Calculated properties

formula	symmetry	case	method	remark	electronic DOS in a window of about ±0.4 eV centered on the Fermi energy [states/eV per atom]
TaCoCuAl	P4mm	Ir substituting for Co, 1 in 8	r²SCAN	-	0.577
RhZnCuO4	Imma	Au_Zn, 1 in every 4 substituted	LAK	-	0.576
Hf3Ti4N7	I4mm	Zr substituting for Ti (site 4 of 4), 12.5% Zr	GGA-PBEsol	-	0.380
TiHfF6	Fm-3m	-	r²SCAN	doubtful: the run may have ended in a false, metastable or unconverged electronic or spin state	0.474
AlY3O	R-3m	Sn_Al, 1 in every 7 substituted	r²SCAN	-	0.626
ZnPd5	C2/m	-	optB86b-vdW	-	1.161
La2IrPt3Ga4	C222	In substituting for Ga (site 3 of 3), 1 in 12	r2SCAN+SOC	-	0.529
ZnAg5P	P4/mmm	-	r²SCAN	-	0.305